Calculations on a neutral Au monovacancy (VAu) (site 2 of 4) in Mg$_2$MnAu$_9$ (P4/mmm) (24-atom cell, from the pure elements) with DFT-PBEsol yield a ΔE$_f$ of 0.8 eV. Calculations on the (010) surface of Ba4TeI4 (C2/m) (7.3 Å film) with DFT-r2SCAN yield a density of states N(E) averaged over approximately E$_F$ ± 0.2 eV of 0.842 states/eV per atom. Calculations on Ba$_2$SrAg$_6$ (P6/mmm) with PET-OMat-S (machine-learned potential) yield a modulus of rigidity (Hill average) of 13.65 GPa, a Hill-averaged Young's modulus of 35.94 GPa, a C11 of 60.91 GPa, a C12 of 35.67 GPa, a C13 of 22.53 GPa and a C33 of 33.27 GPa. Calculations on SnGeS$_2$Se$_2$ (P1) with rev-vdW-DF2 yield a conduction-band effective mass of 0.32 mₑ. Calculations on ZnBi$_2$F$_{12}$ (P$\bar{1}$) with rVV10 yield an atomic volume of 14 Å³ per atom. With DFT-PBEsol, we obtain for RbAgO$_2$ (C2/c) an atomic volume of 22 Å³ per atom. Calculations on the (11-20) surface of Pt2CuZn (R-3m) (4.1 Å film) with DFT-r2SCAN yield an E$_{vac}$ − E$_F$ of 4.9 eV. With DFT-r2SCAN, we obtain for the TiAg$_2$Al (1 1 0) surface (P4/mmm) (4.2 Å film) an E$_{vac}$ − E$_F$ of 4.3 eV. With DFT-PBEsol, we obtain for Sn$_4$S$_7$O (R3m) (remark: doubtful) a hole conductivity effective mass (directional harmonic mean) of 0.961 mₑ. With SevenNet-l3i5 (machine-learned potential), we obtain for a Ga dopant on an Al site (GaAl) (10-fold site) in δ-FeAl$_3$Si$_2$ (Pbcn) (1 in 12) an energy of substitution of 0.4 eV. With DFT-HSE06, we obtain for LiBaGaP$_2$ (C2/m) a theoretical bandgap energy of 1.2 eV. With SevenNet-l3i5 (machine-learned potential), we obtain for Ta$_2$Ru$_5$Co (P4/mmm) a modulus of rigidity (Hill average) of 44.53 GPa, a Hill-averaged Young's modulus of 126.7 GPa, a C11 of 321.8 GPa, a C12 of 227.2 GPa, a C13 of 263.6 GPa and a C33 of 329.1 GPa.